DFT results

the study of a defect (r²SCAN, against HSE06's band edges, with one trapped carrier's self-interaction removed) run on SnTa2O6 (C2/c), Zn interstitial finished: defect formation energy for a midgap Fermi level, minimized over the allowed atomic chemical potentials = 1.39 eV, midgap interstitial formation energy E_form relative to the elemental phase = 0.93 eV
the study of a defect (r²SCAN, against HSE06's band edges) run on tri-α-PbO2-type zinc tantalate, F interstitial finished: defect formation energy for a midgap Fermi level, minimized over the allowed atomic chemical potentials = 2.46 eV, F_i formation energy (EF at midgap, elemental F reference) = -0.32 eV
the study of a defect (r²SCAN+rVV10, against HSE06's band edges) run on Sb8Se9S3 (P-1), Na interstitial finished: defect formation energy for a midgap Fermi level, minimized over the allowed atomic chemical potentials = 0.84 eV, midgap interstitial formation energy E_form relative to the elemental phase = -1.35 eV
the study of a defect (r²SCAN, against HSE06's band edges) run on Ba2Ta2O7 (Cmcm), Mo at the Ta position finished: defect formation energy for a midgap Fermi level, minimized over the allowed atomic chemical potentials = 0.13 eV
the study of a defect (r²SCAN, against HSE06's band edges) run on Bi3ScS6 (R-3), Ca at the Bi position finished: defect formation energy for a midgap Fermi level, minimized over the allowed atomic chemical potentials = 0.07 eV
the study of a defect (r²SCAN, against HSE06's band edges) run on NiSi64 (R-3m), H interstitial finished: defect formation energy for a midgap Fermi level, minimized over the allowed atomic chemical potentials = 1.71 eV
the study of a defect (r²SCAN, against HSE06's band edges, with one trapped carrier's self-interaction removed) run on SnGe3O8 (Immm), Ga at the Ge position finished: defect formation energy for a midgap Fermi level, minimized over the allowed atomic chemical potentials = 0.85 eV
the study of a defect (r²SCAN, against HSE06's band edges) run on Ba2Bi2O5 (P21/c), Li on Bi's site finished: defect formation energy for a midgap Fermi level, minimized over the allowed atomic chemical potentials = 0.94 eV
the study of a defect (r²SCAN, against HSE06's band edges) run on BaMgO2 (P3121), Co interstitial finished: defect formation energy for a midgap Fermi level, minimized over the allowed atomic chemical potentials = 2.15 eV, midgap interstitial formation energy E_form relative to the elemental phase = 2.15 eV
the study of a defect (r²SCAN, against HSE06's band edges) run on Zn3TeS2 (Cc), interstitial Ni finished: defect formation energy for a midgap Fermi level, minimized over the allowed atomic chemical potentials = 1.90 eV, midgap interstitial formation energy E_form relative to the elemental phase = 1.90 eV
the study of a defect (r²SCAN, against HSE06's band edges) run on Ag3Cu3P2S8 (P1), vacancy on the Cu sublattice finished: defect formation energy for a midgap Fermi level, minimized over the allowed atomic chemical potentials = -0.65 eV
the study of a defect (r²SCAN, against HSE06's band edges) run on In4GeS4 (Pa-3), Be interstitial finished: defect formation energy for a midgap Fermi level, minimized over the allowed atomic chemical potentials = 0.79 eV, midgap interstitial formation energy E_form relative to the elemental phase = -0.21 eV
the study of a defect (r²SCAN, against HSE06's band edges) run on Cd2GeSiP4 (I-4), Se interstitial finished: defect formation energy for a midgap Fermi level, minimized over the allowed atomic chemical potentials = 3.27 eV, midgap interstitial formation energy E_form relative to the elemental phase = 2.35 eV
the study of a defect (r²SCAN, against HSE06's band edges) run on hexagonal gallium(III) sulfide (P61), Si at the S position finished: defect formation energy for a midgap Fermi level, minimized over the allowed atomic chemical potentials = 2.42 eV
the study of a defect (r²SCAN+rVV10, against HSE06's band edges) run on CdZn4Te4Se (Imm2), Ge on Se's site finished: defect formation energy for a midgap Fermi level, minimized over the allowed atomic chemical potentials = 1.74 eV, defect formation energy at mid-gap on the lowest-energy site under the most favorable growth conditions = 1.74 eV
the study of a defect (r²SCAN, against HSE06's band edges) run on CaZnOS (calcium zinc oxysulfide) (P63mc), N at the O position finished: defect formation energy for a midgap Fermi level, minimized over the allowed atomic chemical potentials = 2.72 eV
the study of a defect (r²SCAN, against HSE06's band edges) run on yttrium gallium garnet (Y3Ga5O12), S interstitial finished: defect formation energy for a midgap Fermi level, minimized over the allowed atomic chemical potentials = 4.96 eV, midgap interstitial formation energy E_form relative to the elemental phase = 4.96 eV
the study of a defect (r²SCAN, against HSE06's band edges) run on Cu2GeO3 (Cc), F interstitial finished: defect formation energy for a midgap Fermi level, minimized over the allowed atomic chemical potentials = 0.26 eV, midgap interstitial formation energy E_form relative to the elemental phase = -2.50 eV
the study of a defect (r²SCAN, against HSE06's band edges) run on Hf7SiO16 (P1), S interstitial finished: defect formation energy for a midgap Fermi level, minimized over the allowed atomic chemical potentials = 3.56 eV, midgap interstitial formation energy E_form relative to the elemental phase = 3.56 eV
the study of a defect (r²SCAN, against HSE06's band edges) run on Bi28Mo2O47 (P1), Sb at the Mo position finished: defect formation energy for a midgap Fermi level, minimized over the allowed atomic chemical potentials = -1.74 eV
the study of a defect (r²SCAN+rVV10, against HSE06's band edges, with one trapped carrier's self-interaction removed) run on Mg2CdSeS2 (Cmc21), Na at the Mg position finished: defect formation energy for a midgap Fermi level, minimized over the allowed atomic chemical potentials = 0.48 eV
the study of a defect (r²SCAN+rVV10, against HSE06's band edges) run on Ac(CN2)Cl (P21/m), vacancy on the Cl sublattice finished: defect formation energy for a midgap Fermi level, minimized over the allowed atomic chemical potentials = 0.37 eV
the study of a defect (r²SCAN, against HSE06's band edges) run on SiB3 (silicon triboride) (Imma), Fe interstitial finished: defect formation energy for a midgap Fermi level, minimized over the allowed atomic chemical potentials = 1.49 eV, midgap interstitial formation energy E_form relative to the elemental phase = 0.96 eV
the study of a defect (r²SCAN, against HSE06's band edges) run on Al2SiTe (I-42d), I interstitial finished: defect formation energy for a midgap Fermi level, minimized over the allowed atomic chemical potentials = 3.82 eV, midgap interstitial formation energy E_form relative to the elemental phase = 2.61 eV
the study of a defect (r²SCAN, against HSE06's band edges, with one trapped carrier's self-interaction removed) run on Sr2ZnS3 (Pnma), Au at the Zn position finished: defect formation energy for a midgap Fermi level, minimized over the allowed atomic chemical potentials = 0.22 eV
the study of a defect (r²SCAN+rVV10, against HSE06's band edges) run on NbSe2Cl2 (P-1), As at the Se position finished: defect formation energy for a midgap Fermi level, minimized over the allowed atomic chemical potentials = 0.58 eV
the study of a defect (r²SCAN+rVV10, against HSE06's band edges) run on Sm2As4O9 (P-1), Ge at the As position finished: defect formation energy for a midgap Fermi level, minimized over the allowed atomic chemical potentials = 1.36 eV
the study of a defect (r²SCAN, against HSE06's band edges) run on CsBe4(BO3)3 (Pnma), interstitial H finished: defect formation energy for a midgap Fermi level, minimized over the allowed atomic chemical potentials = 1.75 eV
the study of a defect (r²SCAN+rVV10, against HSE06's band edges) run on tungstenite (tungsten disulfide) (P63/mmc), I at the S position finished: defect formation energy for a midgap Fermi level, minimized over the allowed atomic chemical potentials = 2.43 eV
the study of a defect (r²SCAN, against HSE06's band edges) run on MgBeSi2P4 (I-4), Bi on Si's site finished: defect formation energy for a midgap Fermi level, minimized over the allowed atomic chemical potentials = 1.61 eV, defect formation energy at mid-gap on the lowest-energy site under the most favorable growth conditions = 1.61 eV
the study of a defect (r²SCAN, against HSE06's band edges, with one trapped carrier's self-interaction removed) run on Sr3Ga3SbSi2O14 (P321), Li interstitial finished: defect formation energy for a midgap Fermi level, minimized over the allowed atomic chemical potentials = 0.44 eV, midgap interstitial formation energy E_form relative to the elemental phase = -1.68 eV
the study of a defect (r²SCAN, against HSE06's band edges) run on antiferroelectric lead zirconate, Fe at the Zr position finished: defect formation energy for a midgap Fermi level, minimized over the allowed atomic chemical potentials = 0.14 eV